TaTiO4(010) surface in P2/c, 11.3 Å slab
functional: hybrid DFT (HSE06)
magnetic moment: 0.17 μB per atom

SnCdEu in P63mc
functional: DFT (r2SCAN)
magnetic moment: 2.34 μB per atom

zircon VGdO4
functional: PBE0
magnetic moment: 1.17 μB per atom

Cu3FeZr4(110) surface in P4/mmm, 11.3 Å slab
functional: hybrid DFT (HSE06)
magnetic moment: 0.25 μB per atom

NiCo2Mo in I-4m2
functional: DFT (PBEsol)
magnetic moment: 0.31 μB per atom

Nb2VAlO8 in Cm
functional: mBJ
magnetic moment: 0.17 μB per atom

LaVO3 in Pnma, (100) surface, 11.0 Å film
functional: DFT (r2SCAN)
remark: not the ground state
magnetic moment: 0.40 μB per atom

CrLiSe2(11-20) surface in R-3m, 11.0 Å slab
functional: HISS
magnetic moment: 0.75 μB per atom

VTa2O6(010) surface in C2/m, 3.7 Å slab
functional: hybrid DFT (HSE06)
magnetic moment: 0.33 μB per atom

Ni3Pd(11-20) surface in R-3m, 3.9 Å slab
functional: hybrid DFT (HSE06)
magnetic moment: 0.80 μB per atom

VO(11-20) surface in R-3m, 5.3 Å slab
functional: DFT (PBEsol)
magnetic moment: 0.13 μB per atom

Hf5Co4Pd in P4/mmm
functional: DFT (LDA)
magnetic moment: 0.13 μB per atom

VHfO4(100) surface in C2/m, 12.1 Å slab
functional: vdW-DF-cx
magnetic moment: 0.17 μB per atom

Co3Ni8 in C2/m, (100) surface, 3.8 Å film
functional: HSEsol
magnetic moment: 1.23 μB per atom

Pd3Fe(100) surface in I4/mmm, 7.7 Å slab
functional: DFT (PBEsol)
magnetic moment: 1.05 μB per atom

Ni3V2(110) surface in Cmcm, 8.3 Å slab
functional: DFT (r2SCAN)
magnetic moment: 0.31 μB per atom

FePt2Zn in P4/mmm, (110) surface, 3.9 Å film
functional: hybrid DFT (HSE06)
magnetic moment: 0.99 μB per atom

CuCo8(001) surface in I4/mmm, 5.2 Å slab
functional: hybrid DFT (HSE06)
remark: doubtful: the cells may be in different spin or electronic states, so their differences needn't come from the stated change
magnetic moment: 1.74 μB per atom

AlFeCrHf in F-43m
functional: DFT (PBEsol)
magnetic moment: 0.75 μB per atom

Cu2AgCo3(11-20) surface in P3m1, 7.7 Å slab
functional: hybrid DFT (HSE06)
magnetic moment: 1.00 μB per atom

Rh3Cr in P63/mmc
functional: r2SCAN-L
remark: doubtful
magnetic moment: 0.37 μB per atom

MoCu2Br6 in R-3, ultrathin sheet, N = 2 layers
functional: rVV10
magnetic moment: 0.22 μB per atom

Ga3Co4Ge(110) surface in P4/mmm, 10.0 Å slab
functional: DFT (LDA)
magnetic moment: 0.00 μB per atom

Al2AgV(110) surface in P4/mmm, 5.8 Å slab
functional: DFT (PBEsol)
magnetic moment: 0.15 μB per atom